Computed values

Q: What does GGA-PBE give for hexagonal AuCdSn2 in P-6m2 (-1.2% uniaxial strain along [11-20])?
A: The unit-cell parameter c is 11.55 Å, the mass density is 8.804 g/cm^3, the mean nearest-neighbour (NN) spacing is 2.894 Å, the shortest center-to-vertex distance in the Sn coordination polyhedron is 2.871 Å, the maximum first-shell bond length around tin is 3.120 Å and the average lateral strain is 0.490 %.

Task: estimate the GGA-PBE result for tetragonal Sr2TiSnO6 in P4/m (-2.25% biaxial strain in the (110) plane).
Answer: unit-cell parameter c 3.983 Å, mass density 5.757 g/cm^3, mean nearest-neighbour (NN) spacing 2.098 Å, shortest center-to-vertex distance in the Ti coordination polyhedron 1.924 Å and lattice strain Δd/d_0 of the (110) planes 1.554 %

Q: What does GGA-PBE give for trigonal Fe2Ni3 in P-3m1 (-3% biaxial strain in the (0001) plane) (remark: doubtful: the run may have ended in a false, metastable or unconverged electronic or spin state)?
A: The unit-cell parameter c is 20.62 Å, the mass density is 9.033 g/cm^3, the mean nearest-neighbour (NN) spacing is 2.419 Å, the maximum first-shell bond length around nickel is 2.524 Å and the lattice strain Δd/d_0 of the (0001) planes is -0.079 %.

Task: estimate the GGA-PBEsol result for tetragonal Pb4FeRuTa2O12 in I4/mmm (-3% uniaxial strain along [100]).
Answer: unit-cell parameter c 16.17 Å, mass density 10.14 g/cm^3, mean nearest-neighbour (NN) spacing 2.106 Å, shortest center-to-vertex distance in the Pb coordination polyhedron 2.641 Å, maximum first-shell bond length around lead 3.017 Å and average lateral strain 1.069 %

Task: estimate the GGA-PBEsol result for trigonal CaAgGaSb2 in P3m1 (+0.5% biaxial strain in the (10-10) plane).
Answer: unit-cell parameter c 7.397 Å, mass density 5.838 g/cm^3, mean nearest-neighbour (NN) spacing 2.800 Å, shortest center-to-vertex distance in the Ga coordination polyhedron 2.687 Å, maximum first-shell bond length around gallium 2.812 Å and lattice strain Δd/d_0 of the (10-10) planes -0.587 %

Q: What does rev-vdW-DF2 give for Pb2Ga2Te5 in P-3m1 (-1% biaxial strain in the (11-20) plane)?
A: The unit-cell parameter c is 16.68 Å, the mass density is 7.369 g/cm^3, the mean nearest-neighbour (NN) spacing is 2.986 Å, the shortest center-to-vertex distance in the Te coordination polyhedron is 2.841 Å, the maximum first-shell bond length around tellurium is 3.223 Å and the lattice strain Δd/d_0 of the (11-20) planes is 1.658 %.

Task: estimate the r²SCAN result for 2H-silver (-1.5% biaxial strain in the (11-20) plane) (remark: doubtful: the k-mesh, or the interpolation on it, may be too coarse).
Answer: unit-cell parameter c 4.665 Å, mean nearest-neighbour (NN) spacing 2.872 Å, shortest center-to-vertex distance in the Ag coordination polyhedron 2.872 Å and maximum first-shell bond length around silver 2.961 Å
Experiment gives unstrained Ag (2H, P63/mmc) c = 4.8 Å.

Q: What does GGA-PBEsol give for AgBiO2 in P4mm (remark: doubtful)?
A: The unit-cell parameter c is 3.653 Å.